{"formula": "rhombohedral Ta2BaAs2O11", "sg": "R-3m", "case": "-2.4% biaxial strain parallel to (11-20)", "xc": "r2SCAN", "remark": "doubtful: two programs disagree under PBEsol", "shortest O–X distance (X in the first shell) [Å]": 1.649}
{"formula": "monoclinic aluminium niobate", "case": "uniaxial [010] strain of +3%", "xc": "r2SCAN", "remark": "doubtful: two programs disagree under PBEsol", "shortest O–X distance (X in the first shell) [Å]": 1.792}